Calculated properties

Formula; Space group; Case; Method; Result
Ge4SSe7; C2; -; LDA; volume 24.8 Å³/atom
YAlO3; R32; -; PBEsol; electron effective mass 0.39 m_e
FePdNi; Imm2; -3% axial strain in the [010] direction; PBEsol; volume 12.2 Å³/atom
SnZnSe2; P-6m2; -; LAK; calculated band gap 1.35 eV